Calculated properties

| Compound | Space group | System | Theory | Computed E_gap [eV] |
|---|---|---|---|---|
| TaMo₃ | Immm | uniaxially strained by +2% along [001] | DFT (LDA) | 0.00 |
| CaScIrPt | Amm2 | lattice parameters set to CaLaIrPt values | TM | 0.00 |
| UCuSb₂ | P4/nmm | - | HISS | 0.00 |
| LuGaB₂O₆ | R-3 | (0001) plane strained biaxially by +3% | hybrid DFT (HSE06) | 6.51 |
| Ca₄Co₃Ir₃Pb₂ | R-3m | (0001) plane strained biaxially by +2% | DFT (r2SCAN) | 0.00 |
| carbon dioxide phase III | - | +2.4% strain along [100], no Poisson relaxation | r2SCAN+D3(BJ) | 7.21 |
| TaMoN | P4/nmm | - | vdW-DF3-opt2 | 0.00 |
| ordered AlTe₀.₅Se₀.₅ | P-3m1 | - | HSE06+D3(BJ) | 1.61 |
| Bi₂WO₆ (bismuth tungsten oxide) | C2/m | - | M06 | 3.70 |
| PbGeSeO₆ | P312 | uniaxially strained by -0.75% along [0001] | DFT-PBEsol | 1.49 |
| V₃Cr₅ | P4/mmm | (110) plane strained biaxially by +2% | rSCAN | 0.00 |
| Cu₅AgP | P4/mmm | - | DFT (r2SCAN) | 0.00 |